Calculated properties

Crystal, Space group, Theory, Ge3Si–Ge3Sn mixing energy (Cm endmembers as reference) [meV/atom]
Ge9SnSi2, Cm, PET-OMAD-S (machine-learned potential), 8.919